DFT results

1. Rb2TeO4 (I4/mmm, #139): DFT-PBEsol mean electron mass 0.67 m_e